First-principles data

the gas-phase dissociation Se(SiMe3) → Se + SiMe3
functional: ωB97M-V//ωB97X-D3(BJ)
remark: not checked against measurements
BDE at 0 K: 3.51 eV

reaction Rh(CO)(NH3)(g) → Rh(NH3)(g) + CO(g)
functional: B2GP-PLYP-D3(BJ)//ωB97X-D3(BJ)
remark: not checked against measurements
BDE at 0 K: 2.90 eV

reaction PtCl(CO)(g) → PtCl(g) + CO(g)
functional: PBE0-D3(BJ)//ωB97X-D3(BJ)
remark: not checked against measurements
BDE at 0 K: 2.83 eV

gas-phase dissociation Si(NMe2)3(OiPr) → Si(NMe2)2(OiPr) + NMe2
functional: r2SCAN-D4//ωB97X-D3(BJ)
remark: not checked against measurements
BDE at 0 K: 3.88 eV

reaction CF3CN(g) → CF2CN(g) + F(g), parent molecule: trifluoroacetonitrile
functional: r2SCAN-D4//ωB97X-D3(BJ)
remark: not checked against measurements
BDE at 0 K: 4.78 eV

the gas-phase dissociation AlMe(CF3) → Al(CF3) + CH3
functional: CCSD(T)//ωB97X-D3(BJ)
remark: not checked against measurements
BDE at 0 K: 1.77 eV

reaction IrHF(g) → IrF(g) + H(g)
functional: PBE0-D3(BJ)//ωB97X-D3(BJ)
remark: not checked against measurements; includes a large, rough spin-orbit shift; a ground state's spin is unsure
BDE at 0 K: 2.86 eV

reaction W(CO)2(NO)(g) → W(CO)(NO)(g) + CO(g)
functional: ωB97M-V//ωB97X-D3(BJ)
remark: not checked against measurements
BDE at 0 K: 1.84 eV

gas-phase dissociation HfCpMe → HfCp + CH3
functional: B2GP-PLYP-D3(BJ)//ωB97X-D3(BJ)
remark: not checked against measurements; spin-contaminated
BDE at 0 K: 3.08 eV

gas-phase dissociation InCl(NMe2) → In(NMe2) + Cl
functional: B2GP-PLYP-D3(BJ)//ωB97X-D3(BJ)
remark: not checked against measurements
BDE at 0 K: 2.36 eV

gas-phase dissociation Ga(O)Me → GaO + CH3
functional: B2GP-PLYP-D3(BJ)//ωB97X-D3(BJ)
remark: not checked against measurements
BDE at 0 K: 3.12 eV

gas-phase dissociation SnHMe → SnH + CH3
functional: CCSD(T)//ωB97X-D3(BJ)
remark: not checked against measurements
BDE at 0 K: 2.30 eV